Simulation summary

With r2SCAN+D4, we obtain for tetragonal HgAg2GeTe4 [I-42m] a net magnetic moment μ of 0.00 μB/atom.
With r2SCAN, we obtain for ZnPtO2 [P3m1] (remark: the magnetic order is undecided) a net magnetic moment μ of 0.01 μB/atom.
With r2SCAN, we obtain for La2PtO5 [P42/m] a net magnetic moment μ of 0.00 μB/atom.
Calculations on copper molybdate-III with r2SCAN yield a net magnetic moment μ of 0.00 μB/atom.
With r2SCAN+U, we obtain for monoclinic FeAgF5 [C2/c] a net magnetic moment μ of 0.00 μB/atom.
Calculations on cubic MnLa2BaO6 [F-43m] with r2SCAN+U yield a net magnetic moment μ of 0.00 μB/atom.
Calculations on monoclinic V2Mg4CuO10 [C2] with HSE06 yield a net magnetic moment μ of 0.00 μB/atom.
Calculations on hexagonal calcium hydride (CaH2) [P-62m] with r2SCAN yield a net magnetic moment μ of 0.00 μB/atom.